Computed values

(21-30) 180° domain wall in wurtzite Al0.833Ga0.167N, IDB* domain wall, kink-to-kink distance 2½ cells, step carried by the kinks already present, one random site decoration over 216 sites / r2SCAN+rVV10 / average length of the bonds formed by Al within a ferroelectric domain 1.890 Å / average length of the bonds formed by Ga within a ferroelectric domain 1.940 Å / average bond length of Al at the domain wall 1.884 Å / average bond length of Ga at the domain wall 1.934 Å
(21-30) 180° domain wall in wurtzite Al0.750Y0.250N, IDB* domain wall, kink-to-kink distance 2½ cells, step carried by the kinks already present, one random site decoration over 216 sites / r2SCAN+rVV10 / average length of the bonds formed by Al within a ferroelectric domain 1.923 Å / average length of the bonds formed by Y within a ferroelectric domain 2.225 Å / average bond length of Al at the domain wall 1.921 Å / average bond length of Y at the domain wall 2.245 Å
SrTiO3 in the perovskite structure with 2 La and 2 Al substituting for Sr and Ti, respectively, per 8 f.u., one quasi-random cell, stress-free, space group Amm2 / r2SCAN+rVV10 (remark: not checked against measurements) / mean distance between aluminum and its coordinating neighbours 1.926 Å / length of the shortest bond to any aluminum atom 1.919 Å / ECoN(Al) 6 / greatest distance of any Al atom from its ideal site 0.01 Å / greatest distance of any O atom from its ideal site 0.35 Å
(10-10) 180° domain wall in wurtzite Al0.500Sc0.250Y0.250N, IDB* boundary (zigzag), random-alloy model with 216 sites, one configuration only / r2SCAN+rVV10 / average length of the bonds formed by Al within a ferroelectric domain 1.935 Å / average length of the bonds formed by Sc within a ferroelectric domain 2.109 Å / average length of the bonds formed by Y within a ferroelectric domain 2.277 Å / average bond length of Al at the domain wall 1.930 Å / average bond length of Sc at the domain wall 2.119 Å / average bond length of Y at the domain wall 2.268 Å
(11-20) 180° domain wall in wurtzite Al0.833Gd0.167N, armchair inversion domain wall, one random 240-site supercell / r2SCAN+rVV10 / average length of the bonds formed by Al within a ferroelectric domain 1.915 Å / average length of the bonds formed by Gd within a ferroelectric domain 2.244 Å / average bond length of Al at the domain wall 1.912 Å / average bond length of Gd at the domain wall 2.249 Å
the 180° domain wall on (10-10) in wurtzite Al0.833Lu0.167N, the zigzag inversion boundary IDB*, one random arrangement of 216 sites / r2SCAN+rVV10 / average length of the bonds formed by Al within a ferroelectric domain 1.907 Å / average length of the bonds formed by Lu within a ferroelectric domain 2.154 Å / average bond length of Al at the domain wall 1.901 Å / average bond length of Lu at the domain wall 2.195 Å
(21-30) 180° domain wall in wurtzite Al0.917Ga0.083N, IDB* domain wall, kink-to-kink distance 2½ cells, step carried by the kinks already present, one random site decoration over 216 sites / r2SCAN+rVV10 / average length of the bonds formed by Al within a ferroelectric domain 1.890 Å / average length of the bonds formed by Ga within a ferroelectric domain 1.941 Å / average bond length of Al at the domain wall 1.883 Å / average bond length of Ga at the domain wall 1.935 Å